Computed values

According to rev-vdW-DF2, Ru(CH2CHCHCH)* → Ru* + CH2CHCHCH* on the Ru(10-15) surface has a Ru-C distance in the transition state (breaking bond) of 2.61 Å, a magnitude of the transition state's imaginary frequency (rigid slab) of 145 cm-1, a net Bader charge on the adsorbate in the transition state of -0.61 e and a zero-point correction to the forward barrier of -0.05 eV.